chd adsorbed on Ru(0001) precovered with 4.9 C2H5 per nm², 1.02 nm² cell, chd: 1,3-cyclohexadiene | rev-vdW-DF2 (remark: the layer has a lower arrangement that the search missed; the search may have missed a lower arrangement of the layer) | shortest adsorbate-to-substrate C–Ru bond distance 2.16 Å | max. C-C bond length (adsorbate) 1.52 Å | C-H bond length of the adsorbed species 1.14 Å